Simulation summary

formula; space group; method; result
PdAu2CuIn2; P3m1; GGA-PBEsol; "mass density 12.95 g/cc; average nearest-neighbor distance 2.691 Å; unit-cell edge length a 4.574 Å; unit-cell edge length c 5.616 Å; average Pd-site bond length (11 nearest neighbors) 2.860 Å"
PbNiY; P6_3/mmc; r²SCAN; "mass density 9.222 g/cc; average nearest-neighbor distance 2.810 Å; unit-cell edge length a 4.553 Å; unit-cell edge length c 7.118 Å; average Ni-site bond length (3 nearest neighbors) 2.629 Å"
Ca6SO2Br6; P-31m; r2SCAN+D3(BJ); "mass density 3.515 g/cc; average nearest-neighbor distance 2.662 Å; unit-cell edge length a 6.711 Å; unit-cell edge length c 9.494 Å; average Br-site bond length (3 nearest neighbors) 2.830 Å"
HfZr4SiN2; P-6m2; r²SCAN; "mass density 7.467 g/cc; average nearest-neighbor distance 2.462 Å; unit-cell edge length a 3.250 Å; unit-cell edge length c 14.58 Å; average Zr-site bond length (3 nearest neighbors) 2.279 Å"
Y3Ni2AgAl3; P-62m; r²SCAN; "mass density 5.528 g/cc; average nearest-neighbor distance 2.751 Å; unit-cell edge length a 7.072 Å; unit-cell edge length c 3.974 Å; average Ag-site bond length (6 nearest neighbors) 2.669 Å"
ZrMo2CrN4; P3m1; r²SCAN; "mass density 7.847 g/cc; average nearest-neighbor distance 2.157 Å; unit-cell edge length a 2.936 Å"
IrCu5Al; R3m; r²SCAN; "mass density 10.21 g/cc; average nearest-neighbor distance 2.546 Å; unit-cell edge length a 2.643 Å; unit-cell edge length c 43.34 Å; average Ir-site bond length (12 nearest neighbors) 2.643 Å"
Ag3Dy3Si2Ge; P-62m; GGA-PBEsol; "mass density 8.818 g/cc; average nearest-neighbor distance 2.756 Å; unit-cell edge length a 6.970 Å; unit-cell edge length c 4.207 Å; average Dy-site bond length (15 nearest neighbors) 3.245 Å"